Simulation summary

Task: estimate the HSE06-D3(BJ)//r2SCAN+rVV10 with a CCSD(T) cluster correction result for the etch step (*O)3Zr(OH) + HF(g) + H2O(g) → (*O)3ZrF + H2O(g) + H2O(g) (HF replacing OH, with H2O as the proton's relay; Zr in place of the reacting Si atom) on α-cristobalite SiO2(101) surface with 4.9 single silanols/nm² (1.63 nm² cell) (remark: r2SCAN+rVV10 missed its lab check on barriers; a barrierless path may exist; a higher saddle may lie on the way; the saddle covers only a later part of the step; the saddle covers only part of the step; the saddle may be that of another motion).
Answer: backward activation energy Ea,b (adsorbed products as reference) 0.03 eV

Q: What does r2SCAN + Boltzmann transport with a constant mean free path give for ScAu4 (space group I4/m) (r2SCAN structure) (remark: this method missed its lab check; a component's sign depends on the scattering that is assumed)?
A: The ordinary Hall effect (OHE) coefficient in a weak a-axis magnetic field at 295 K (negative for electrons) is 3.94 ×10⁻¹⁰ m³/C, the ordinary weak-field Hall coefficient at 295 K with the field along the c axis (negative for electron-like carriers) is 0.476 ×10⁻¹⁰ m³/C and the direction-averaged initial slope dρ_H/dB of the ordinary Hall resistivity at 295 K (negative if electron-like) is 2.79 ×10⁻¹⁰ m³/C.

Q: What does rev-vdW-DF2 give for CC(CF3)O adsorbed on Ir(111) (remark: this method missed its lab check)?
A: The E_f (vs. CH4(g), H2O(g), HF(g), H2(g)) is 5.14 eV.

Task: estimate the optB88-vdW//r2SCAN+rVV10 result for the reaction BuCN → C5H8N* + H* (by C-H scission, with the H going to the surface's N; BuCN = pentanenitrile) on TiN (100), bare (1.16 nm² cell) (remark: r2SCAN+rVV10 missed its lab check on barriers).
Answer: activation energy from the adsorbed state 1.26 eV and TS energy relative to separated reactants 0.21 eV

Q: What does DFT (PBEsol) give for silicon at the coincidence-lattice interface of copper (111) with the nitrogen-terminated (111) face of TiN (one solute atom per 0.66 nm², matched at 4:3 surface cells, rotated by 30°, TiN strained by -2.4% and -2.4%) (remark: the same calculation in r2SCAN missed its lab check; an idealized interface, with no sites tried inside the TiN)?
A: The Rice-Wang ΔW_sep per solute, solute retained on the cleaved TiN surface (< 0 embrittling) is -1.57 eV.

Task: estimate the r2SCAN+rVV10//rev-vdW-DF2 result for the reaction Al(CH3)Cl2* → AlCl2* + CH3* on Ni(111) (remark: this method puts whole depositions too far uphill; a bond is so stretched that an adsorbate may be little more than its pieces).
Answer: energy change of the surface reaction, each species adsorbed on its own 0.01 eV

Q: What does r2SCAN with half a core hole give for a hydroxyl's O at interstitial H (charge +1) in amorphous InGaZnO4 of low density (5.24 g/cm³) (remark: such values missed their lab check; a learned potential made the glass; some sites aren't minima in HSE06; some sites include a lasting rearrangement of the glass)?
A: The O K-edge absorption onset shift relative to the same atom without the defect, maximum over 16 sites is 2.75 eV, the site-to-site variation in the shift of the oxygen K-edge onset (1σ, 16 sites) is 0.29 eV, the mean shift of the O K-edge absorption onset for the 3 sites coordinated by 1 Ga and 1 Zn, relative to the same atom in the defect-free structure is 1.94 eV, the mean shift of the O K-edge absorption onset for the 3 sites coordinated by 2 In and 1 Zn, relative to the same atom in the defect-free structure is 2.33 eV, the mean shift of the O K-edge absorption onset for the 3 sites coordinated by 1 In and 1 Ga, relative to the same atom in the defect-free structure is 2.23 eV and the mean shift of the O K-edge absorption onset for the 3 sites coordinated by 1 In and 2 Zn, relative to the same atom in the defect-free structure is 2.48 eV.

Q: What does harmonic transition-state theory on RPBE//rev-vdW-DF2 give for RuCl2(CO)* → RuCl2* + CO* on Al-terminated RuAl(100) (remark: the saddle has no imaginary mode on a rigid slab)?
A: The log10 of the forward rate constant in s⁻¹ at 200 °C is -7.0, the log10 of the forward rate constant in s⁻¹ at 300 °C is -3.4, the log10 of the forward rate constant in s⁻¹ at 400 °C is -0.8 and the common logarithm of the rate constant of the back reaction in s⁻¹ per site, at 300 °C and unit coverages is 6.4.

Task: estimate the DD-PBE0 on HSE06 geometries result for a pair made of an Al substitutional and a Co interstitial in elemental silicon-I (charge 0, spin 1, about C3v symmetry, nucleus: Si with 4 Si at 2.35 to 2.36 Å, 4.48 Å from the atom with the most spin, mean of 6 alike).
Answer: site spin magnetisation (Voronoi-cell integration) 0.011 electrons

Q: What does LAK on r2SCAN geometries give for an O atom (bonded to 2 In and 2 Zn; 3.93 Å from the defect) at interstitial H (charge +1; as a hydroxyl; nearest metals Zn at 2.5 Å, In at 2.5 Å, In at 2.7 Å, In at 2.7 Å and In at 2.8 Å) in amorphous In-Zn oxide (In:Zn = 1:2) (remark: such values missed their lab check; a learned potential made the glass)?
A: The NQCC C_Q for ¹⁷O is -1.80 MHz.

Q: What does r2SCAN+rVV10 give for the reaction Mo(NMe2)4 → Mo(NMe2)3* + NMe2* (Mo(NMe2)4 = tetrakis(dimethylamido)molybdenum) on bare Ru(0001) (1.01 nm² cell) (remark: a structure isn't fully relaxed; crowded by its periodic images)?
A: The transition-state Bader charge of the reacting Ru atom is 0.20 e, the transition-state Bader charge of the reacting Mo atom is 1.52 e and the transition-state Bader charge of the reacting N atom is -1.05 e.

Task: estimate the optB88-vdW//rev-vdW-DF2 result for SiH2CH3_ads → CH3_ads + SiH2_ads on ScSi(010) (Sc/Si-term., c < a < b) (remark: not checked against measurements; the program warned about an electronic state).
Answer: energy change of the surface reaction, each species adsorbed on its own 0.09 eV

Q: What does DFT (PBEsol) give for a single Cu adatom at an A-type step on Cu(111) with Zn in every other edge site (remark: the same calculation in r2SCAN+rVV10 missed its lab check on barriers; the added element's arrangement is assumed)?
A: The upper-terrace diffusion barrier (hopping) is 0.060 eV, the barrier to adatom hopping along the ascending step edge, on the lower terrace side is 0.363 eV, the step-edge crossing barrier for a downward hop, referenced to the adatom at the upper edge is 0.611 eV, the ΔEES for the hopping mechanism, ETS(descent) − ETS(terrace) is 0.524 eV, the Eex for descent of the step (from the upper edge) is 0.291 eV and the EES (exchange), descent saddle relative to terrace saddle is 0.203 eV.

Q: What does DD-PBE0 give for the fluorine-on-oxygen substitutional defect in amorphous indium-gallium-zinc oxide (In:Ga:Zn molar ratio of 1:3:6) (at an O site originally bonded to Ga at 1.82 Å, Ga at 1.83 Å, Zn at 1.98 Å) (remark: a learned potential made the glass; not checked against measurements; one site in one model)?
A: The reaction energy Er for occupying the vacant O site from ½F2 (charge state going from 0 to +1, electron chemical potential at the CBM, negative if downhill) is -3.20 eV and the reaction energy Er for occupying the vacant O site from ½F2 (charge state going from +2 to +1, electron chemical potential at the CBM, negative if downhill) is -5.53 eV.

Q: What does DFT (r2SCAN) give for zirconium-doped wurtzite AlN (18.8% of the cation sites) with 6.25% compensating cation vacancies (stress-free, one quasi-random Al36Zr9N48 cell, single domain) (remark: not checked against measurements)?
A: The e33 is 1.84 C/m2, the e31 is -0.49 C/m2, the e15 is -0.28 C/m2 and the e31,f piezoelectric coefficient of a substrate-clamped film is -1.29 C/m2.

Q: What does r2SCAN + SOC + Boltzmann transport with a constant relaxation time give for Lu2Ni2Al (space group Immm) (r2SCAN structure, axes a < b < c) (remark: the same calculation in r2SCAN missed its lab check on Hall coefficients for a constant mean free path; so anisotropic that a polycrystal's value can lie far from the mean)?
A: The ordinary Hall effect (OHE) coefficient in a weak a-axis magnetic field at 295 K (negative for electrons) is -3.25 ×10⁻¹⁰ m³/C, the ordinary low-field Hall coefficient RH for B ∥ b at 295 K (negative for electrons) is 2.71 ×10⁻¹⁰ m³/C, the ordinary weak-field Hall coefficient at 295 K with the field along the c axis (negative for electron-like carriers) is 2.30 ×10⁻¹⁰ m³/C and the direction-averaged initial slope dρ_H/dB of the ordinary Hall resistivity at 295 K (negative if electron-like) is 0.589 ×10⁻¹⁰ m³/C.

Task: estimate the ωB97M-V//ωB97X-D3(BJ) result for the gas-phase dissociative ionization e⁻ + TiMe3 → TiMe2 + CH3⁺ + 2 e⁻ (remark: not checked against measurements).
Answer: 0 K thermochemical limit for the reaction 12.46 eV

Q: What does r2SCAN+rVV10//rev-vdW-DF2 give for bond cleavage in NH2NH* yielding NH2N* and H* on the Mo/N-terminated (001) facet of β-phase Mo2N (remark: the same calculation in rev-vdW-DF2 missed its lab check)?
A: The ETS − EIS, with the adsorbed reactant as initial state is 1.36 eV.

Task: estimate the HSE06 on r2SCAN geometries result for interstitial Cu at the coherent twin boundary on (111) in SiC (space group F-43m) (a rotation twin, charge +1) (remark: not checked against measurements).
Answer: minimum segregation energy over sites in the planar fault, for the side of the polar fault on which the defect has the lower energy, negative if bound to the fault 0.124 eV and dopant segregation energy at the most favorable site near the fault, taken from the side of the polar fault with the lower dopant energy, negative values meaning segregation is favored 0.020 eV

Task: estimate the rev-vdW-DF2 result for the reaction Al(iPr-amd)I2* → Al(iPr-amd)I* + I* on Al-terminated θ-CuAl2(001) (iPr-amd: N,N'-diisopropylacetamidinate) (remark: this method missed its lab check).
Answer: ETS − EIS, with the adsorbed reactant as initial state 0.11 eV and transition-state energy relative to the gas-phase reactant -1.28 eV

Task: estimate the optB86b-vdW on r2SCAN geometries result for Al_i migration in Nb4N3 (space group I4/mmm) (remark: not checked against measurements).
Answer: migration barrier within the (001) plane 3.12 eV, Em (3D), upper bound 4.36 eV and dissolution energy of Al at the rate-limiting saddle point (reference: bulk aluminum) 7.78 eV

Task: estimate the r2SCAN+rVV10 result for the reaction Si-CH3 + NH3 → Si-NH2 + CH4 of one molecule with one Si-CH3 bond in hydrogenated amorphous silicon carbide (a-SiC:H, 42 at.% H, Si40C44H60 cell) (at one 1.87 Å bond picked for a low transition state, with the attacked Si bonded to 1 H and 3 C, and the leaving C to 3 H and 1 Si at angles of 107°, 112° and 114° to the bond, at the transition state) (remark: the glass is a bond-switching model).
Answer: imaginary normal-mode frequency with the remainder of the glass matrix immobilized 625 cm⁻¹, Si(attacked)–C(leaving) distance 2.47 Å, Si···N separation of the attacked centre and the guest molecule's N 1.88 Å, interatomic distance between the reacting molecule's N and the migrating H 1.10 Å and d(C_leaving–H_transferred) 1.70 Å

Q: What does HSE06 ΔSCF on r2SCAN geometries give for the metal atom (of those within 4 Å) whose 1s level changes most at an O vacancy (charge +2) in a-In–Ga–Zn–O with cation ratio In:Ga:Zn = 2:3:1 (remark: not checked against measurements; a learned potential made the glass; without the cell's charged background, about 0.2 eV higher per unit of positive charge; some sites include a lasting rearrangement of the glass)?
A: The average Ga 2p chemical shift at 6 gallium sites from the mean gallium binding energy in the defect-free film is 0.31 eV, the Ga 2p CLS (min. of 6 Ga sites, site BE minus average Ga BE in the defect-free film) is -0.44 eV and the XPS binding-energy shift of Ga 2p from the gallium average in the defect-free film (highest value among 6 sites where the probed atom is Ga) is 0.70 eV.

Task: estimate the r2SCAN+rVV10 result for an unsupported 8-cation-layer (101) slab cleaved from ferroelectric o-HfO2 (Pca21) (polar axis c, with 1 HF taken up on each face per 36 Å² cell) (remark: not checked against measurements; sensitive to the arrangement of H; the k-mesh can miss a band edge).
Answer: ionisation energy of the positively polarised face 5.59 eV, ionization potential (IP) of the negative polar face 8.20 eV, EA (positive polar face) 2.24 eV, electron affinity (negative polarization face) 4.85 eV and computed bandgap energy (counting any surface states) 3.4 eV